- CuLaSrSe₃(001) slab in Cmcm, No. 63, terminated by a half layer of SrCuSe over Se: r²SCAN+rVV10 filled surface states above valence top 0.52 eV, tensile surface stress averaged over directions -0.1 N/m
- PtP₂O₆(101) slab in Pmna, No. 53, terminated by a half layer of O over O and P, from the bulk band edges: r2SCAN meta-GGA electron affinity 5.15 eV
- AgYS₂(100) slab in Pnma, No. 62, terminated by S over Y, from the bulk band edges: HSE06 hybrid DFT ionization potential 6.56 eV
- B-Ta2O5 in C2/c, Si on Ta's site: r²SCAN with HSE06 band edges transition level above valence band (+3/-1) 1.44 eV, transition level below conduction band (+3/-1) 3.26 eV
- AlScTeO₆ in P3̄1c, No. 163, missing oxygen atom: r²SCAN with HSE06 band edges (remark: further charges may be stable) zero phonon line (electron capture at charge +1) 3.06 eV, relaxation energy (electron capture at charge +1) 1.28 eV, mean phonon energy (electron capture at charge +1) 66 meV, lower bound on the Huang Rhys factor (electron capture at charge +1) 19.2, classical barrier to nonradiative capture (electron capture at charge +1) 0.62 eV, emission peak if radiative (electron capture at charge +1) 1.79 eV
- AlYTeO₆ in P3̄1c, No. 163, chromium substitutional on tellurium, in the growth that favours it most: r²SCAN with HSE06 band edges (remark: further charges may be stable) formation energy with Fermi level in mid gap 1.95 eV
- Mg6GeO8 in Fm-3m, Ge on Mg's site: DD-RSH-CAM (remark: further charges may be stable) transition level above valence band (+2/0) 5.65 eV, transition level below conduction band (+2/0) 2.63 eV
- ZrSiO4 in I41/amd, Zr vacancy, in the growth that favours it most: r²SCAN with HSE06 band edges formation energy with Fermi level at valence band top (charge +2) 9.71 eV, formation energy with Fermi level at valence band top (charge 0) 10.67 eV, formation energy with Fermi level at valence band top (charge -2) 13.67 eV, formation energy with Fermi level at valence band top (charge -3) 15.27 eV, formation energy with Fermi level at valence band top (charge -4) 17.67 eV
- GaBi₃O₆(130) slab in Cmc2₁, No. 36, terminated by O over Bi₂O: r2SCAN meta-GGA outer atoms move out from slab middle (O) 0.14 Å
- GaInZnO₄ in R3m, No. 160, missing oxygen atom, site 3a at 0 0 0.36: r²SCAN with HSE06 band edges (remark: further charges may be stable) zero phonon line (hole capture at charge 0) 2.50 eV, relaxation energy (hole capture at charge 0) 0.95 eV, mean phonon energy (hole capture at charge 0) 35 meV, lower bound on the Huang Rhys factor (hole capture at charge 0) 26.8, classical barrier to nonradiative capture (hole capture at charge 0) 0.63 eV, emission peak if radiative (hole capture at charge 0) 1.55 eV
- ScMn₃Ba₄O₁₂(011̄2) slab in R3̄m, No. 166, terminated by BaO over Ba: r2SCAN meta-GGA tensile surface stress averaged over directions 0.6 N/m
- CuPO₃F(111) slab in P1̄, No. 2, terminated by OF over Cu, from the bulk band edges: r2SCAN meta-GGA electron affinity 5.76 eV